| formula | symmetry | case | functional | DOS near E$_F$ (about ±0.2 eV) [states/eV per atom] | mean Fermi velocity ⟨v$_F$⟩ [10⁵ m/s] | isotropically averaged Drude plasma energy [eV] | ρ$_{0λ}$ averaged over transport directions [10⁻¹⁶ Ω m²] |
|---|---|---|---|---|---|---|---|
| TiSc$_2$O | Cmmm, no. 65 | on the lattice of Sc2ZrO | r2SCAN | 0.848 | 2.785 | 3.330 | 14.01 |